| Formula | Symmetry | System | Functional | d_min(Ga–Ga) [Å] |
|---|---|---|---|---|
| GaCd5Be2Se8 | P1 | near configuration | DFT (r2SCAN) | 4.320 |
| Sn5GaAu4Pt2 | P1 | intermediate defect pair | DFT (r2SCAN) | 4.062 |
| Cu7GaPt8 | C2/m | intermediate defect pair | DFT (r2SCAN) | 4.473 |
| ordered PtNi2Al2.5Ga0.5 | I4mm | far configuration | DFT (r2SCAN) | 4.952 |
| Al6GaZn5Hf4 | Cm | far configuration | DFT (r2SCAN) | 4.918 |
| Mg4Ag4Zn7Ga | C2/m | close pair | DFT (r2SCAN) | 2.909 |